Simulation summary

Q: What does r2SCAN meta-GGA give for PdTmGe (space group #44)?
A: The volume is 18.7 Å³/atom.

Q: What does r2SCAN meta-GGA give for LaSrNaF6 (space group #143)?
A: The volume is 14.1 Å³/atom.

Q: What does r2SCAN meta-GGA give for Mo2LiNa3O8 (space group #166)?
A: The volume is 12.7 Å³/atom.

Q: What does r2SCAN meta-GGA give for NdAsO4 (space group P6222)?
A: The volume is 16.9 Å³/atom.

Task: estimate the r2SCAN meta-GGA result for Ruddlesden–Popper TiYNaO4 (space group #113).
Answer: volume 12.5 Å³/atom

Task: estimate the r²SCAN+rVV10 result for Pb2GaPt5Cs (space group #123).
Answer: volume 22.6 Å³/atom

Q: What does r²SCAN+rVV10 give for TaAlHg2O6 (space group #148)?
A: The volume is 11.2 Å³/atom.

Q: What does r2SCAN meta-GGA give for IrDySi3 (space group #107)?
A: The volume is 17.0 Å³/atom.

Q: What does r2SCAN meta-GGA give for BaNa2KH5 (space group #5)?
A: The volume is 18.3 Å³/atom.

Task: estimate the r2SCAN meta-GGA result for Sn2Ni4La (space group #136).
Answer: volume 17.2 Å³/atom

Q: What does r2SCAN meta-GGA give for Al4ThPr2 (space group #71)?
A: The volume is 26.4 Å³/atom.

Task: estimate the r2SCAN meta-GGA result for MgAgF4 (space group #10).
Answer: volume 13.1 Å³/atom